GW (G₀W₀@r²SCAN) run on hexagonal Bi1 Po2 Tl1 (space group P63/mmc), start: r²SCAN finished: theoretical E_gap = 0.5 eV
constrained RPA (on r²SCAN's bands without spin) run on CuHBr2F (space group Pnma), bands: r2scan finished: cRPA Hubbard U for the frontier d bands = 2.1 eV, cRPA U/W ratio of the frontier d bands = 1.32, ratio of the intersite electron-transfer energy cost to the hopping-induced orbital broadening = 1.48